Q: What does r²SCAN give for LiYPb in P-6m2?
A: The unscreened plasma frequency ωp from the r²SCAN functional is 2.12 eV, the r2SCAN resistivity of a square wire of width 8 nm at 300 K is 98.4 micro-ohm cm, the Ziman resistivity ρe-ph at T = 77 K (r²SCAN) is 13.67 micro-ohm cm, the phonon-limited (1/ρ)(dρ/dT) at T = 300 K is 0.35 % per K, the Drude relaxation time at 300 K (r2SCAN) is 16.2 fs and the ratio of the largest to the smallest principal resistivity calculated with r2SCAN is 1.77.

Q: What does r²SCAN give for NaCuSe in P4/nmm, tetragonal?
A: The dimensionless Fröhlich parameter α (electrons) is 0.62, the electron Fröhlich polaron binding energy E_pol is 13.5 meV, the hole Fröhlich coupling constant α is 1.59, the hole Fröhlich polaron binding energy E_pol is 35.1 meV, the ⟨ħω_LO⟩ is 21 meV and the ε∞ (polaron model input) is 7.17.

Q: What does rev-vdW-DF2 give for Rb2Cu2GeS4 in C222, orthorhombic?
A: The crystallographic density Dx is 4.14 g/cm³ and the signed distance to the hull of all other phases (positive above) is 44 meV atom⁻¹.

Task: estimate the r²SCAN+rVV10, for the best-conducting or the mean polarisation result for KAuC3 in P-3m1, trigonal.
Answer: Epl of the lowest plasmon mode (best-conducting or average polarization) 1.68 eV

Q: What does r²SCAN give for Mg4Hg2In2Te in I4/mmm, tetragonal?
A: The ΔHf is -0.20 eV/atom.

Q: What does r²SCAN give for Pb4AlSb3O13 in R3m, rhombohedral?
A: The m*_DOS,e is 0.29 m_e, the smallest principal value of the conduction-band effective mass tensor is 0.28 m_e, the m*e along the heaviest axis is 0.30 m_e, the energy of the next band above the CBM at the same k-point, relative to the CBM is 1.42 eV, the hole DOS mass is 10.04 m_e and the smallest principal effective mass of holes is 1.91 m_e.

Task: estimate the r²SCAN result for NaAgSc2S4 in R-3m, rhombohedral.
Answer: V/N 19.8 A^3/atom

Q: What does r²SCAN, for the best-conducting or the mean polarisation give for LiTiPd2 in Fm-3m (remark: above a zero of ε1 at 1.54 eV that is too damped to count)?
A: The Epl of the lowest plasmon mode (best-conducting or average polarization) is 9.29 eV.

Task: estimate the r²SCAN+rVV10 result for Tl2NiSiS4 in I4/mcm, tetragonal.
Answer: ΔHf -0.60 eV/atom

Task: estimate the rev-vdW-DF2 result for Cs2Au2Cl5 in Cmmm, orthorhombic.
Answer: magnetization M 0.00 μB per atom

Task: estimate the HSE result for Na2TiO3 in Imm2, orthorhombic.
Answer: magnetization M 0.00 μB per atom

Task: estimate the r²SCAN result for KNbMoO6 in Pmn2_1, orthorhombic.
Answer: crystallographic density Dx 4.18 g/cm³ and atomisation energy per atom 5.78 eV/atom